| Crystal | Space group | System | Method | Result |
|---|---|---|---|---|
| CuPd$_4$Sr$_2$Sb$_3$ | P$\bar{4}$m2 | neutral antimony monovacancy, at (0, 0.5, 0.87), Wyckoff 2g, in the Sb-rich regime | DFT-r2SCAN | defect formation energy without geometry optimisation 2.94 eV; total magnetic moment change ΔM 0.0 μB |
| Ti$_4$CN$_3$ | P2/c | neutral titanium monovacancy, at (0.25, 0.37, 0.49), Wyckoff 4g, in the Ti-rich regime | DFT-r2SCAN | defect formation energy without geometry optimisation 5.10 eV; total magnetic moment change ΔM 0.0 μB |
| In$_2$Rh$_3$S$_2$ shandite | - | neutral indium monovacancy, 3b site (0, 0, 0.5), under In-rich conditions | DFT-r2SCAN | defect formation energy without geometry optimisation 2.93 eV; total magnetic moment change ΔM 0.0 μB |
| In$_9$HfLa$_2$ | P4/mmm | neutral indium monovacancy, 1c site (0.5, 0.5, 0), under In-rich conditions | DFT-r2SCAN | defect formation energy without geometry optimisation 0.94 eV |
| NASICON-type NaHf$_2$As$_3$O$_{12}$ | - | neutral arsenic monovacancy, As-rich growth conditions | DFT-r2SCAN | defect formation energy without geometry optimisation 13.97 eV; total magnetic moment change ΔM 1 μB |
| Pr$_3$WO$_9$B | P6$_3$ | neutral boron monovacancy, B-rich growth conditions | DFT-r2SCAN | defect formation energy without geometry optimisation 10.64 eV; change in total magnetic moment excluding 4f moments 1 μB |
| LiTa3O8 | C2/c | neutral Ta vacancy, site 8f at 0.24 0.09 0.75, Ta-rich | DFT-r2SCAN | defect formation energy without geometry optimisation 19.83 eV; total magnetic moment change ΔM 1 μB |
| CuP$_4$O$_{11}$ | P$\bar{1}$ | neutral copper monovacancy, 2i, frac. coords. 0.26 0.77 0.98, μ_Cu at the Cu-rich limit | DFT-r2SCAN | defect formation energy without geometry optimisation 5.88 eV; total magnetic moment change ΔM 1 μB |
| NbLi$_2$F$_6$ | P$\bar{3}$1m | neutral fluorine monovacancy, F-rich growth conditions | DFT-r2SCAN | defect formation energy without geometry optimisation 6.39 eV; total magnetic moment change ΔM 1 μB |
| Cu$_3$RuY$_4$ | P4/mmm | neutral ruthenium monovacancy, Ru-rich growth conditions | DFT-r2SCAN | defect formation energy without geometry optimisation 1.20 eV; total magnetic moment change ΔM 0.0 μB |
| HfTiN2 | I41/amd | neutral Ti vacancy, Ti-rich | DFT-r2SCAN | defect formation energy without geometry optimisation 2.85 eV; total magnetic moment change ΔM 0.0 μB |
| simple cubic Bi | - | neutral monovacancy, Bi-rich growth conditions | r2SCAN+rVV10 | defect formation energy without geometry optimisation 1.00 eV |